Calculated properties

We ran rev-vdW-DF2//r2SCAN+rVV10 on the etch step (*Si)SiCl3 + Cl(g) → *Si• + SiCl4(g) (Cl• breaking the last Si-Si back bond; once the site has reacted with 2 Cl2) on Si(100)-(2×1), with one Cl on each dimer atom (1.18 nm² cell) (remark: r2SCAN+rVV10 missed its lab check on barriers; includes the strain of a crowded layer; its electronic state is in doubt; semilocal DFT tends to lower or remove radicals' barriers) and found that its reverse barrier height referenced to the adsorbed products is 4.44 eV. We ran RPBE//r2SCAN+rVV10 on the etch step (*O)SiF3 + HF(g) + H2O(g) → *OH + H2O(g) + SiF4(g) (HF breaking the last Si-O back bond, with H2O as the proton's relay; once the site has reacted with 2 HF) on (101) surface of α-cristobalite SiO₂ with 4.9 fluorine atoms per square nanometer (1.63 nm² cell) (remark: r2SCAN+rVV10 missed its lab check on barriers; a higher saddle may lie on the way; the saddle covers only a later part of the step; the saddle covers only part of the step) and found that its reverse activation barrier with respect to the adsorbed final state is 1.39 eV. When the reaction GeH4(g) → GeH3* + H* (dissociative adsorption; GeH3 goes to the Si atom and H to the Ge atom) at two bonded surface atoms (bare Si and bare Ge) on otherwise hydrogen-covered silicon (110) surface (1.25 nm² cell) is calculated with r2SCAN+rVV10 (remark: this method missed its lab check on barriers; a lower path may exist; one fragment hasn't reached its own site; other bonds change too), the ΔE‡_rev is 0.98 eV.